{"formula": "AgSn2", "sg": "No. 139", "xc": "revPBE", "calculated bandgap [eV]": 0.00}
{"formula": "AsIRu", "sg": "No. 187", "case": "same cell size and shape as MoAsI", "xc": "rev-vdW-DF2", "calculated bandgap [eV]": 0.00}